Calculated properties

Calculations on the reaction Ru(tmm)(CO)3* → Ru(CH2C(CH)CH2)(CO)3* + H* on Ru(0001) precovered with 10.1 H per nm² (1.59 nm² cell, tmm: trimethylenemethane) with r2SCAN+rVV10//rev-vdW-DF2 (remark: the same calculation in rev-vdW-DF2 missed its lab check on clean surfaces' barriers; the search may have missed a lower arrangement of the layer) yield an apparent activation energy relative to the gas-phase reactant of -3.00 eV and a transition-state destabilisation relative to the clean surface, both energies referenced to the gas (positive = less stable) of 0.62 eV.
With optB88-vdW//rev-vdW-DF2, we obtain for the reaction RhCp(CO)2* → Rh(cyclo[CCHCHCHCH])(CO)2* + H* on Rh(211) (remark: the same calculation in rev-vdW-DF2 missed its lab check; the barrier may be too low, as DFT didn't follow the whole path; it probably has a faster way to split) an apparent activation energy relative to the gas-phase reactant of -4.08 eV.
Calculations on the decomposition step of surface-bound cyclic CH2CH2CH2CH2CH2 to cyclic CH2CH2CH2CH2CH plus adsorbed H on Mo(110) with RPBE//rev-vdW-DF2 yield an apparent activation energy relative to the gas-phase reactant of 1.24 eV.
Calculations on the surface reaction SiHI3* → SiI3* + H* on the Si-terminated IrSi(011) surface (axes b < a < c) with rev-vdW-DF2 (remark: this method missed its lab check; the path may rise further; it probably has a faster way to split; only an estimate, as no saddle converged; a reactant or product has no intact minimum; further bonds break past the saddle) yield an apparent activation energy relative to the gas-phase reactant of -0.91 eV.
With RPBE//rev-vdW-DF2, we obtain for the reaction Cu(hfac)2* → Cu(CF3C(O)CC(CF3)O)(hfac)* + H* on Al-terminated θ-CuAl2(001) precovered with 15.9 Al per nm² (1.83 nm² cell, hfac: hexafluoroacetylacetonate) (remark: only an estimate, as no saddle converged) an apparent activation energy relative to the gas-phase reactant of 0.06 eV.